r2SCAN run on cubic Laves phase LaAl2 [Fd-3m] (remark: without LO-TO splitting) finished: highest zone-center phonon frequency = 314 cm-1
SevenNet-l3i5 (machine-learned potential) run on Ge₂NI, ultrathin sheet (remark: without LO-TO splitting) finished: highest zone-center phonon frequency = 490 cm-1